Simulation summary

Formula; Symmetry; Functional; Result
Zn₂GaAl₈; C2/m; r2SCAN; "Bader partial charge averaged over Zn sites -0.54 e; Bader partial charge averaged over Ga sites -0.84 e; Bader partial charge averaged over Al sites 0.24 e"
FrRbCu₂Te₂; Cm; r2SCAN+rVV10; "Bader partial charge averaged over Fr sites 0.74 e; Bader partial charge averaged over Rb sites 0.80 e; Bader partial charge averaged over Cu sites 0.09 e; Bader partial charge averaged over Te sites -0.86 e"
Sc2Ti2GeSi; P4mm; r2SCAN; "Bader partial charge averaged over Sc sites 1.50 e; Bader partial charge averaged over Ti sites 0.73 e; Bader partial charge averaged over Ge sites -2.18 e; Bader partial charge averaged over Si sites -2.29 e"
NdNi4Si; Cmmm; r2SCAN; "Bader partial charge averaged over Nd sites 1.52 e; Bader partial charge averaged over Ni sites -0.39 e; Bader partial charge averaged over Si sites 0.02 e"
Sc₅As₂Se₂; Cmce; r2SCAN; "Bader partial charge averaged over Sc sites 1.43 e; Bader partial charge averaged over As sites -1.94 e; Bader partial charge averaged over Se sites -1.64 e"
Re₃Fe₂; P4₁32; r2SCAN; "Bader partial charge averaged over Re sites -0.08 e; Bader partial charge averaged over Fe sites 0.11 e"
IrP₃O₉; P1̄; r2SCAN; "Bader partial charge averaged over Ir sites 1.64 e; Bader partial charge averaged over P sites 3.88 e; Bader partial charge averaged over O sites -1.48 e"
LaFe₉Ge₄; I4/mcm; r2SCAN; "Bader partial charge averaged over La sites 1.54 e; Bader partial charge averaged over Fe sites 0.10 e; Bader partial charge averaged over Ge sites -0.60 e"